[HISS] Cd2Re5MnGe4 (Cmmm) (remark: not the ground state): calculated band gap = 0.00 eV